| compound | space group | method | energy of mixing from SnS2 and ZrS2 in the P63mc structure [meV/atom] |
|---|---|---|---|
| SnZr3S8 | Cm | r2SCAN+D3(BJ) | 33.00 |